Simulation summary

formula  space group  case  functional  remark  result
SrCaZn2Si2 (strontium calcium zinc silicide)  P-3m1, no. 164  (11-20) slab, 10.5 Å film  BEEF-vdW  doubtful: it includes the strain energy of another functional's geometry  E_surf 1.05 J/m^2
CuBi intermetallic  -  Sb_Bi center (11-fold site) in a sheet, 1 in 16  DFT-r2SCAN  -  ΔE_sub 0.01 eV
Pu4BiSb3 (plutonium bismuth antimonide)  Pm-3m, no. 221  -  PBEsol+SOC  -  net spin moment 2.34 μB per atom
BaPdGa intermetallic  P6_3/mmc, no. 194  Sr_Ba center, 25% Sr  DFT-HSE06  -  DOS near EF (about ±0.4 eV) 0.633 states/eV per atom
Co4InS8  F-43m  (001) surface, 9.6 Å film  DFT-PBEsol  -  mean NN distance 2.198 Å; vertical distance between the film's topmost and bottommost nuclei 7.677 Å; closest atom–atom distance 2.109 Å
Hf3TiV2Ta4C10  Pm, no. 6  -  DFT-HSE06  -  calculated VBM–CBM gap 0.00 eV
BaZnGe (barium zinc germanide)  P6_3/mmc, no. 194  (11-20) slab, 4.4 Å film  DFT-PBEsol  -  E_surf 0.74 J/m^2
Ga3AlP2Sb2  Amm2  neutral Al vacancy, 32-atom cell, from the pure elements  PET-OMAD-S (machine-learned potential)  -  defect formation enthalpy ΔHf 2.37 eV
PbFCl-type barium hydride chloride  -  -  DFT-HSE06  -  calculated VBM–CBM gap 4.53 eV
Cd2SnSiP4  I-4, no. 82  -  DFT-PBEsol  -  harmonic mean of the directional hole effective masses 0.294 m_0; polycrystalline shear modulus in the Voigt-Reuss-Hill approximation 34.26 GPa; Hill Young's modulus EH 88.86 GPa; C11 105.5 GPa; C12 55.87 GPa
PdCu intermetallic  R-3m, no. 166  -  DFT-HSE06  -  DOS near EF (about ±0.2 eV) 0.323 states/eV per atom; average vF 8.477 10⁵ m/s
CZTS  I-42m, no. 121  Be_Sn center, 1 in 4  r2SCAN+rVV10  doubtful: the moment doesn't fit the electron count, so bands are partly filled on this k-mesh  net spin magnetic moment per cell 0.701 Bohr magnetons; largest single-site spin moment (m_max) 0.049 Bohr magnetons